Calculated properties

Crystal, System, Theory, Remark, Result
splitting of the germanium model compound Ge(GeH3)(OH)2-GeH3 at the Ge-Ge bond by the HF2⁻ anion in water, "no extra explicit waters, [etchant] = 1 mol/L, by an associative mechanism", ωB97M-V/C-PCM//B3LYP-D4, "this method missed its lab check; the vibrations don't confirm a saddle; with so few waters the separated reactants lie too high, so the etchant seems too reactive", "ΔG_TS2 (Ge-Ge breaking, T = 25 °C, relative to the free reactants) 90.4 kJ/mol"
zinc blende Al0.75Sc0.25N with Ca on 8.33% of the cation sites and Zr on 8.33% of the cation sites, "stress-free, one quasi-random Al28Sc12Zr4Ca4N48 cell", r2SCAN, not checked against measurements, relative energy with respect to the wurtzite phase 125.1 meV per formula unit
hexacoordinate site on the (01-12) face of GaF3, "reaction Ga* + 3 F* + 2 Zn(C2H5)2(g) → Ga vacancy + GaF(C2H5)2(g) + 2 ZnF(C2H5)(g) at a top Ga atom (originally bonded to 6 F), surface area of 2.01 nm² per cell", RPBE//r2SCAN+rVV10, r2SCAN+rVV10 missed its lab check on which materials etch, overall energy of reaction per atom etched 1.19 eV
"aqueous cleavage of the Si-Ge bond of SiH-Ge at a corner of a ten-atom cage cut from silicon and capped with H, as on a (111) face, with Si elsewhere (a cluster model of SiGe) by HF2⁻", "3 added explicit waters, c(etchant) = 1 mol/L, along the associative path", ωB97M-V/C-PCM//B3LYP-D4, this method missed its lab check, "relative Gibbs energy of the pre-reactive complex (25 °C, separated reactants as zero) 36.6 kJ/mol; ΔG‡(TS1) vs. separated reactants (Si–F formation, 25 °C) 57.9 kJ/mol; ΔG of the first intermediate (adduct) vs. separated reactants at 25 °C 50.5 kJ/mol; G(INT2) − G(separated reactants) at 25 °C (bond broken, new group on the center) 76.1 kJ/mol; ΔG(separated reactants → H-transfer TS3) at 25 °C 82.7 kJ/mol; ΔG(separated reactants → product complex) at 25 °C -20.5 kJ/mol"
amorphous In-Zn oxide (In:Zn = 1:1), "O atom (bonded to 1 In and 3 Zn; 3.19 Å from the defect) at an O vacancy (charge 0; the missing O was bonded to 1 In and 2 Zn; nearest metals Zn at 1.4 Å, Zn at 1.7 Å, In at 1.9 Å, Zn at 3.4 Å and Zn at 3.5 Å)", HSE06 on r2SCAN geometries, such values missed their lab check; a learned potential made the glass, ¹⁷O NMR quadrupolar coupling parameter C_Q -2.87 MHz
gas-phase dissociative electron attachment e⁻ + Ta(NtBu)(OH) → Ta(OH) + NtBu⁻, -, CCSD(T)//ωB97X-D3(BJ), not checked against measurements; spin-contaminated, thermochemical onset at 0 K 5.92 eV
cation-codoped polar orthorhombic ZrO2 containing Mg (3.12% of cation sites) and Nb (6.25% of cation sites), "0 GPa, one Zr29Nb2MgO64 quasirandom supercell, lowest of the unconstrained ferroelectric switching paths found, 32 formula units", HSE06 on r2SCAN+rVV10 geometries, not checked against measurements, activation barrier for ferroelectric switching 28.7 meV per formula unit
amorphous oxide with a metal composition of In:Ga:Zn = 3:1:2, "O atom (bonded to 2 In and 1 Ga; 3.12 Å from the defect) at an O vacancy with one H 4.4 Å away (charge -1; as H on metal; the missing O was bonded to 3 In; the metals nearest to the vacant site are In at 1.5 Å, In at 2.2 Å, Ga at 2.5 Å, In at 2.7 Å and In at 3.5 Å)", HSE06 on r2SCAN geometries, "such values missed their lab check; a learned potential made the glass; it may ionize in a larger cell; metals trap two of the electrons, and in HSE06 such forms are almost never as stable as charge +1; includes a lasting rearrangement of the glass", ¹⁷O NMR quadrupolar coupling parameter C_Q 6.20 MHz
a free-standing (101) film of 6 cation layers cut from tetragonal (P42/nmc) Hf0.5Zr0.5O2, "indexed on a 3.6 × 3.6 × 5.2 Å cell, Hf and Zr in alternate planes, bare, doped with 2 Nd for Hf and 1 O vacancy per 45 Å² cell, dopants in the outermost cation layer", r2SCAN on r2SCAN+rVV10 geometries, the same calculation in r2SCAN+rVV10 missed its lab check; the doped film is only metastable; includes the doped film's leaving its phase with the dopants in the middle, E_seg relative to the middle of the film (negative means favorable) -0.503 eV per Nd
interstitial hydrogen close to the interface of o-HfO2(100) with amorphous SiO2, "d = 1.0 Å from interface 2 into a-SiO2, bonding: 1 O (q = +1), 1 Hf + 1 Si (q = -1)", HISS, one site in one model; shallow levels aren't counted, preferred charge state with EF at the top of the valence band of orthorhombic HfO2 1 e; favoured charge state with the Fermi level at the conduction band edge of orthorhombic HfO2 -1 e
hydroxyl-terminated α-Al2O3(0001) (15.3 μ-OH/nm²), "band of the O-H stretch of OH bonded to two Al (the lower in wavenumber of 2 such; 2 modes per cell) at the reacting site before the step O-H* + HfBr4 → O-HfBr3* + HBr, in-plane cell area of 1.4 nm²", rev-vdW-DF2, such values missed their lab check in r2SCAN+rVV10, intensity-weighted centroid of the harmonic frequencies 3672 cm⁻¹
gaseous TiCpBr2, name: dibromo(cyclopentadienyl)titanium, G0W0@ωB97X-D3(BJ)//ωB97X-D3(BJ), not checked against measurements, "negative of the energy of occupied level 7 relative to vacuum, counted from the highest, degenerate levels grouped 11.2 eV; negative of the energy of occupied level 8 relative to vacuum, counted from the highest, degenerate levels grouped 11.5 eV; negative of the energy of occupied level 9 relative to vacuum, counted from the highest, degenerate levels grouped 11.6 eV; negative of the energy of occupied level 10 relative to vacuum, counted from the highest, degenerate levels grouped 14.0 eV; negative of the energy of occupied level 11 relative to vacuum, counted from the highest, degenerate levels grouped 14.3 eV; negative of the energy of occupied level 12 relative to vacuum, counted from the highest, degenerate levels grouped 14.6 eV"